DFT results

When U2MgCs2Se6 (space group C2/m) is calculated with r²SCAN+rVV10, the shortest Mg–Se bond length is 2.81 angstrom, the shortest U–Se bond length is 2.83 angstrom and the shortest Cs–Se bond length is 3.58 angstrom.
When orthorhombic lanthanum pentaphosphate is calculated with r²SCAN, the shortest P–O bond length is 1.46 angstrom and the shortest La–O bond length is 2.46 angstrom.
When CuAg3S2 (space group P1) is calculated with r²SCAN, the shortest Cu–S bond length is 2.13 angstrom and the shortest Ag–S bond length is 2.40 angstrom.
We ran r²SCAN on In2Pt8Sb (space group P4/mmm) and found that its shortest Pt–Sb bond length is 2.68 angstrom, its Pt–Pt nearest-neighbor distance is 2.83 angstrom and its shortest Pt–In bond length is 2.84 angstrom.
We ran r²SCAN on IrNi4Fe (space group Cmmm) and found that its Ni–Ni nearest-neighbor distance is 2.47 angstrom and its shortest Fe–Ir bond length is 2.54 angstrom.
We ran r²SCAN on Pd2Mg4La (space group Cmmm) and found that its shortest Mg–Pd bond length is 2.68 angstrom and its shortest La–Pd bond length is 3.31 angstrom.
We ran r²SCAN+U on BaMnO2 (space group Pnma) and found that its shortest Mn–O bond length is 1.96 angstrom and its shortest Ba–O bond length is 2.62 angstrom.
When Al2Y3 (space group P4/mbm) is calculated with r²SCAN, the Al–Al nearest-neighbor distance is 2.66 angstrom and the shortest Y–Al bond length is 3.14 angstrom.
We ran r²SCAN on Na2TlTaO4 (space group I-42m) and found that its shortest Ta–O bond length is 1.86 angstrom, its shortest Na–O bond length is 2.31 angstrom and its shortest Tl–O bond length is 2.84 angstrom.
We ran r²SCAN on Al2ZrSc4 (space group R-3m) and found that its shortest Sc–Al bond length is 2.83 angstrom and its shortest Sc–Zr bond length is 2.99 angstrom.
We ran r²SCAN+U on Ti3O13P3 (space group P2_1/m) and found that its shortest P–O bond length is 1.51 angstrom and its shortest Ti–O bond length is 1.77 angstrom.
When NpSr3Na2S6 (space group C2/m) is calculated with r²SCAN+rVV10, the shortest Np–S bond length is 2.72 angstrom, the shortest Na–S bond length is 2.92 angstrom and the shortest Sr–S bond length is 2.92 angstrom.
When CaSr2Cl6 (space group P4_2/mnm) is calculated with r²SCAN+rVV10, the shortest Ca–Cl bond length is 2.74 angstrom and the shortest Sr–Cl bond length is 2.86 angstrom.
We ran r²SCAN on Sn4Ni2Co (space group C2/m) and found that its shortest Co–Sn bond length is 2.51 angstrom and its Ni–Ni nearest-neighbor distance is 2.63 angstrom.
We ran r²SCAN on InCo2Mg2 (space group P4/mbm) and found that its Co–Co nearest-neighbor distance is 2.20 angstrom, its shortest Co–In bond length is 2.54 angstrom and its shortest Mg–Co bond length is 2.78 angstrom.
When PdGe2 (space group Cmce) is calculated with r²SCAN, the Ge–Ge nearest-neighbor distance is 2.54 angstrom and the shortest Pd–Ge bond length is 2.60 angstrom.